Q: What does SOGGA11-X give for YO2 [Immm]?
A: The theoretical band gap is 7.29 eV.

Q: What does PBEsol+DMFT give for WTaNb [Imma]?
A: The theoretical band gap is 0.00 eV.

Q: What does HSE06+D3 give for CSe [Pnma] (at 1.5 GPa)?
A: The theoretical band gap is 3.33 eV.

Task: estimate the B3PW91 result for HfK2TeO6 [Fm-3m].
Answer: theoretical band gap 4.50 eV

Q: What does hybrid DFT (HSE06) give for GaCu2Y2 [Cmmm]?
A: The theoretical band gap is 0.00 eV.

Task: estimate the DFT (r2SCAN) result for TiCu3S2Te2 [Cmm2].
Answer: theoretical band gap 0.00 eV

Task: estimate the B3LYP result for Zn3SSe2 [I-4m2] ((001) in-plane biaxial strain of +2.4%).
Answer: theoretical band gap 2.73 eV

Q: What does hybrid DFT (HSE06) give for SnAg2MgSe4 [P-42m] (+3% uniaxial deformation along [001])?
A: The theoretical band gap is 0.98 eV.